Computed values

1. LaAlO3 in the amorphous state, reaction La-O + CH3OH → La-OCH3 + H-O of one molecule with one La-O bond, one representative scissile bond (2.33 Å), attacked La centre bound to 7 O, leaving-group O bound to 1 Al and 2 La at 98° and 131° to the scissile bond: r²SCAN+rVV10 (remark: not checked against measurements; a learned potential made the glass; other bonds change too; the search is unsure in glasses with a metal; includes a lasting rearrangement of the glass) energy of the molecule beside the bond before it reacts (relative to the free gas and the empty glass) 0.88 eV